{"formula": "amorphous InGaO_x (In/Ga = 1/2)", "case": "O atom (neighbours Ga at 1.90 Å (which has 5 O), Ga at 1.91 Å (5 O), In at 2.15 Å (5 O)), defect-free, quenched sample 5, 1 eV broadening, energy scale calibrated to ZnO's measured peak", "xc": "LAK with a full core hole on r2SCAN geometries", "remark": "such values missed their lab check; a learned potential made the glass", "onset energy of the oxygen K-edge NEXAFS spectrum at the 0.25 Mb level [eV]": 531.88, "E_centroid (O K-edge XAS, 528–548 eV) [eV]": 539.12, "1st peak energy in O K-XANES (of 3 peaks) [eV]": 534.1, "O K-edge NEXAFS peak energy (2nd peak out of 3) [eV]": 537.2, "O K-edge absorption peak energy (3rd of 3 peaks) [eV]": 541.0}